Ba2Pt5Au5 (space group Pmmm), Pd substituting for Au (6-fold site), 1 in 10
functional: PBEsol
substitution energy: 0.1 eV

ZrPd6Bi (space group P4/mmm), Pb substituting for Bi, 1 in 4
functional: vdW-DF-cx
remark: doubtful: it includes the strain energy of another functional's geometry
substitution energy: -0.4 eV